Formula & System & Method & Remark & Adsorption energy of the intact molecule, negative when bound [eV] \\
\hline
amorphous HfO$_{2}$ film surface with an areal OH density of 6.7/nm² & (cyclopentadienyl)trimethoxohafnium adsorbed on a full inhibitor layer of acetylacetone (enol) (bound by Hacac + OH* → C5H7O2* + H2O; 3.3 per nm²), less one molecule per cell,, 1.19 nm² of surface per supercell & HSE06-D3(BJ)//r²SCAN+rVV10 & not checked against measurements; one patch of a glass that a learned potential made & -0.95 \\
bare Cu(111) & (1-ethyl-1,4-cyclohexadiene)(ethylbenzene)ruthenium adsorbed on a full inhibitor layer of acetylacetone (enol) (bound by Hacac → C5H7O2* + ½ H2; 2.7 per nm²), 1.48 nm² cell & r²SCAN+rVV10 & not checked against measurements & -0.70 \\
bare Ru(0001) & tricarbonyl(trimethylenemethane)ruthenium adsorbed on a full inhibitor layer of butyl(dimethylamino)dimethylsilane (bound by SiMe2(nBu)(NMe2) → SiC8H20N* + ½ H2; 1.9 per nm²), less one molecule per cell,, 1.57 nm² cell & rev-vdW-DF2//r²SCAN+rVV10 & not checked against measurements & -3.32 \\
amorphous SiO$_{2}$ film surface with an areal OH density of 4.1/nm² & bis(ethylcyclopentadienyl)ruthenium adsorbed on a full inhibitor layer of phenylphosphonic acid (bound by PhPO3H2 + OH* → PC6H6O3* + H2O; 3.4 per nm²), less one molecule per cell,, 1.45 nm² of surface per supercell & optB88-vdW//r²SCAN+rVV10 & not checked against measurements; one patch of a glass that a learned potential made; the slab has a lower form & -1.15 \\
clean W(110) surface & HfCl4 adsorbed on a full inhibitor layer of phenylphosphonic acid (bound by PhPO3H2 → PC6H6O3* + ½ H2; 2.0 per nm²), 1.48 nm² of surface per supercell & optB88-vdW//r²SCAN+rVV10 & not checked against measurements & -1.33 \\
clean (100)-oriented TiN surface & tris(cyclopentadienyl)lanthanum adsorbed on a full inhibitor layer of butanethiol (bound by BuSH → C4H9S* + ½ H2; 5.6 per nm²), less one molecule per cell,, 1.78 nm² of surface per supercell & r²SCAN+rVV10 & not checked against measurements; the reference layer relaxed to a lower form & -0.83 \\